First-principles data

With DD-r²SCANH with spin-orbit coupling, we obtain for Rb2Zn3S4 (Ibam, #72) an excess of the least direct gap over the band gap by DD-r2SCANH of 0.00 eV.
With DD-r²SCANH with spin-orbit coupling, we obtain for Y2O2(O2) (C2/m) an excess of the least direct gap over the band gap by DD-r2SCANH of 0.15 eV.
With DD-r²SCANH with spin-orbit coupling, we obtain for YCuTeS (P21/c, #14) an excess of the least direct gap over the band gap by DD-r2SCANH of 0.00 eV.
With DD-r²SCANH with spin-orbit coupling, we obtain for BaSe2S (P-421m) an excess of the least direct gap over the band gap by DD-r2SCANH of 0.08 eV.
Calculations on ordered RuSe0.5S1.5 (P21, #4) with DD-r²SCANH with spin-orbit coupling yield an excess of the least direct gap over the band gap by DD-r2SCANH of 0.32 eV.
With DD-r²SCANH with spin-orbit coupling, we obtain for MgGa2GeN4 (Pmn21, #31) an excess of the least direct gap over the band gap by DD-r2SCANH of 0.00 eV.
With DD-r²SCANH with spin-orbit coupling, we obtain for Ag2In2GeS6 (Cc, #9) an excess of the least direct gap over the band gap by DD-r2SCANH of 0.00 eV.
With DD-r²SCANH with spin-orbit coupling, we obtain for ZnBeTe2 (I-42d, #122) an excess of the least direct gap over the band gap by DD-r2SCANH of 0.08 eV.
Calculations on BiAl(BO3)2 (C2) with DD-r²SCANH with spin-orbit coupling yield an excess of the least direct gap over the band gap by DD-r2SCANH of 0.23 eV.
Calculations on Ra5Ta4O15 (P-3m1) with DD-r²SCANH with spin-orbit coupling yield an excess of the least direct gap over the band gap by DD-r2SCANH of 0.02 eV.
With DD-r²SCANH with spin-orbit coupling, we obtain for KLuZnTe3 (Cmcm, #63) an excess of the least direct gap over the band gap by DD-r2SCANH of 0.00 eV.
Calculations on In2TeS2 (I41md, #109) with DD-r²SCANH with spin-orbit coupling yield an excess of the least direct gap over the band gap by DD-r2SCANH of 0.00 eV.
Calculations on KGaGe (P63/mmc, #194) with DD-r²SCANH with spin-orbit coupling yield an excess of the least direct gap over the band gap by DD-r2SCANH of 0.23 eV.
Calculations on HgCd2S3 (Cc, #9) with DD-r²SCANH with spin-orbit coupling yield an excess of the least direct gap over the band gap by DD-r2SCANH of 0.00 eV.
Calculations on Au2O(SeO3)2 (Pba2, #32) with DD-r²SCANH with spin-orbit coupling yield an excess of the least direct gap over the band gap by DD-r2SCANH of 0.01 eV.
With DD-r²SCANH, we obtain for Sc2Ti2O7 (Fd-3m) an excess of the least direct gap over the band gap by DD-r2SCANH of 0.02 eV.